First-principles data

When Co in place of Cu at a Σ5 symmetric tilt grain boundary in FCC Cu (boundary plane (310), tilt axis [001]) (one Co atom per 0.20 nm² of boundary, pulled along its normal at 0 K with the lateral lattice held, 40-site bicrystal 3.6 Å across at its narrowest with boundaries 12 Å apart) is calculated with RPBE (remark: not checked against measurements), the last normal stress before it first gives way is 8.1 GPa.